DFT results

Crystal & Symmetry & Case & Functional & Remark & Result \\
\hline
rhombohedral ordered Ge$_{0.25}$Si$_{0.75}$ & R3m & +3% biaxial strain in the (0001) plane & PET-OMat-S (machine-learned potential) & - & strain energy 21.63 meV per atom; average in-plane stress (tensile positive) 5.216 GPa \\
monoclinic ordered Cd$_{0.5}$Zn$_{0.5}$Cl$_{2}$ & C2/m & - & PBE+D3(BJ) & - & length of lattice vector a 11.84 Å; b-axis lattice constant 3.691 Å; cell length c 6.458 Å; crystallographic density D$_{x}$ 3.829 g/cm³; mean nearest-neighbor separation 2.511 Å; angle β between the conventional lattice vectors a and c 100.9 ° \\
orthorhombic GeO$_{6}$Si$_{2}$ & C222 & +1% uniaxial strain along [001] & PET-OMat-S (machine-learned potential) & - & mean atomic volume 14.9 A^3/atom \\
rhombohedral AgScS$_{2}$ (silver scandium sulfide) & R3m & - & PBE0 & - & theoretical minimum direct band gap 3.736 eV \\
monoclinic Ti$_{5}$Cr$_{2}$N$_{7}$ (titanium chromium nitride) & C2/m & C2/m order with 48% unlike pairs & PBEsol & - & mean atomic volume 9.0 A^3/atom \\
In3Sn & Cmmm & +1.5% biaxial strain in the (010) plane & PBE & - & length of lattice vector a 7.322 Å; b-axis lattice constant 8.939 Å; cell length c 3.430 Å; crystallographic density D$_{x}$ 6.852 g/cm³; mean nearest-neighbor separation 3.359 Å; shortest In nearest-neighbour distance 3.359 Å \\
monoclinic ordered Sc$_{0.4}$In$_{0.4}$Al$_{0.2}$N & C2/m & - & r²SCAN & - & electron effective mass m* 0.55 m_0 \\
tetragonal ordered AlP$_{0.8}$Sb$_{0.2}$ & I$\bar{4}$ & - & PBEsol & doubtful & electron effective mass m* 0.32 m_0 \\
CaCo2O4 & Fd-3m & - & PBEsol & - & electron effective mass m* 1.42 m_0 \\
NbSe2 & - & sheet, -0.5% biaxial strain in its plane & r²SCAN & - & average DOS within approximately ±0.2 eV of the Fermi level 0.915 states/eV per atom; strain energy 0.789 meV per atom; average in-plane stress (tensile positive) -0.664 N/m \\
rhombohedral ordered InP$_{0.8}$As$_{0.2}$ & R3m & +3% biaxial strain in the (0001) plane & MACE-MPA-0 (machine-learned potential) & - & mean atomic volume 28.3 A^3/atom \\
RuGe & P63/mmc & started as NiAs type & PBE & - & mean atomic volume 15.7 A^3/atom \\
Ti4CN3 & Cmmm & +1% biaxial strain in the (100) plane & AM05 & - & average DOS within approximately ±0.2 eV of the Fermi level 0.361 states/eV per atom; strain energy 3.828 meV per atom; average in-plane stress (tensile positive) 6.035 GPa \\
cubic Mn$_{21}$In$_{2}$P$_{6}$ (manganese indium phosphide) & Fm$\bar{3}$m & - & PBE & - & theoretical E$_{CBM}$ − E$_{VBM}$ over the mesh k-points only (may exceed the true E$_{g}$, taken as 0 if below 0.1 eV) 0.00 eV \\
RbYTiO4 & I4mm & - & MACE-MPA-0 (machine-learned potential) & - & enthalpy of formation -2.95 eV atom⁻¹ \\
K2NiF4-type MoO$_{4}$Sr$_{2}$ & - & - & PBE & - & mean atomic volume 14.5 A^3/atom \\
hexagonal HfMnGe (hafnium manganese germanide) & P$\bar{6}$2m & +1.5% uniaxial strain along [0001], other dimensions held & vdW-DF-cx & - & magnetic moment 0.71 μ_B/atom \\
monoclinic NSe$_{3}$Zn & C2/m & - & PBE+D3(BJ) & - & enthalpy of formation 0.26 eV atom⁻¹ \\
cubic Ti-Ru-Al compound TiRuAl$_{2}$ & Fm$\bar{3}$m & at 4.5 GPa & PBE & doubtful & largest local magnetic moment (spin contribution) 0.358 μB \\
orthorhombic Nb$_{2}$P$_{5}$ (niobium phosphide) & Pnma & -0.5% biaxial strain in the (001) plane & PBE & - & average DOS within approximately ±0.4 eV of the Fermi level 0.361 states/eV per atom; strain energy 0.810 meV per atom; average in-plane stress (tensile positive) -1.558 GPa \\
tetragonal LiLaW$_{2}$Se$_{8}$ (lithium lanthanum tungsten selenide) & I$\bar{4}$ & - & HSE06@PBE & - & theoretical band-gap energy 1.17 eV \\
monoclinic GeSi$_{3}$Ti$_{3}$V & Pm & +2% biaxial strain in the (010) plane, other dimensions held & PBEsol & - & mean nearest-neighbor separation 2.573 Å; shortest V nearest-neighbour distance 2.493 Å; first-shell V bond distance (max.) 3.233 Å \\
orthorhombic Ti-Fe-Al compound Ti$_{8}$Fe$_{7}$Al$_{15}$ & Imm2 & - & PBE & - & magnetic moment 0.03 μ_B/atom \\
orthorhombic ordered Ge$_{0.375}$Si$_{0.625}$ & Cmm2 & - & GFN1-xTB (tight binding) & - & mean atomic volume 22.8 A^3/atom \\